Task: estimate the LDA result for a (110) film of Cs2LiFeCl6 (about 14 Å thick, with F for the outermost Cl).
Answer: magnetic moment 0.5 μB per atom

Q: What does TASK give for WMoS<sub>2</sub>Te<sub>2</sub> (space group Pm, #6)?
A: The onset of strong absorption (10 per μm) is 1.680 eV, the reflectance at 589 nm is 41.37 %, the refractive index at 589 nm is 4.325, the extinction coefficient at 589 nm is 1.074, the refractive index at 193 nm is 1.717 and the extinction coefficient at 193 nm is 2.217.

Q: What does TASK give for Re substituting for Ga in hexagonal InGaO3 (space group P63/mmc) (25% Re) (remark: doubtful: the moment doesn't fit the electron count, so bands are partly filled on this k-mesh)?
A: The net spin moment of the cell is 1.065 μB and the largest spin moment on one atom is 0.931 μB.

Task: estimate the r²SCAN result for V<sub>3</sub>CoNi<sub>2</sub> (space group P4/mmm, #123).
Answer: lattice constant a 2.518 Å, lattice constant c 10.91 Å, density 7.905 g/cm³, mean distance to the nearest neighbour 2.507 Å and shortest distance between two atoms 2.495 Å

Q: What does PBEsol give for B1 ThC(001) surface (10.6 Å thick film)?
A: The calculated band gap is 0.0 eV.
When bulk ThC (Fm-3m) is measured, the band gap is 0 eV (a metal, no gap).

Task: estimate the PBEsol result for Pb2CdSSe2 (space group Imm2).
Answer: calculated smallest direct gap 0.930 eV

Task: estimate the r²SCAN result for Cu<sub>2</sub>GeS<sub>3</sub>(100) surface (space group Imm2, #44) (9.4 Å thick film).
Answer: mean distance to the nearest neighbour 2.222 Å, distance between the film's outermost nuclei 8.111 Å and shortest distance between two atoms 2.170 Å

Q: What does r²SCAN give for the Ga2SSeTe(010) surface (space group Cc) (slab thickness = 10.3 Å)?
A: The electron affinity is 4.3 eV.